DFT results

PBE run on rhombohedral AsGa2N (space group R3m, no. 160), (11-20) facet, 5.4 Å thick layer finished: E_vac − E_VBM = 4.92 eV
SevenNet-l3i5 (machine-learned potential) run on MgZn7O8 (space group P3m1), neutral Zn vacancy (site 6 of 7), 48-atom cell, from the pure elements finished: E_f = 4.93 eV
HSE06@PBE run on monoclinic AsCa4I2P (space group C2/m, no. 12) finished: calculated bandgap = 2.40 eV
PBEsol run on cubic CdGa4O8Zn (space group F-43m, no. 216) finished: a-axis length = 8.503 angstrom
r2SCAN+rVV10 run on tetragonal Cl12CsSn2Tl3 (space group P-4m2, no. 115) (remark: doubtful) finished: directional harmonic mean hole mass ⟨1/mh*⟩⁻¹ = 1.440 m_e
rev-vdW-DF2 run on monoclinic S4TaW (space group Cm, no. 8), 2D slab, 2 layers thick finished: cleavage energy = 0.53 J/m2
PBE run on Mn3Si (space group Fm-3m), (110) surface, 6.0 Å film finished: magnetic moment per atom = 1.08 μB per atom
r2SCAN run on monoclinic Ga2PSb (space group C2, no. 5) finished: average volume per atom = 24.3 A^3/atom